DFT results

crystal & space group & functional & volume per atom [A^3/atom] \\
\hline
Ru$_{7}$Rh$_{2}$Ni intermetallic & P3m1 & PBEsol & 13.1 \\